Calculated properties

| crystal | space group | method | average DOS within approximately ±0.4 eV of the Fermi level [states/eV per atom] |
|---|---|---|---|
| Ba3Pt7Ga2 | C2/m, No. 12 | HSE06 | 0.296 |